beta-magnesium pyrovanadate; r2SCAN; net magnetic moment 0.00 μB per atom